When the (101) surface of NbAs (I41md) (ending in half a plane of As over Nb) is calculated with r²SCAN, the electron work function is 4.3 eV.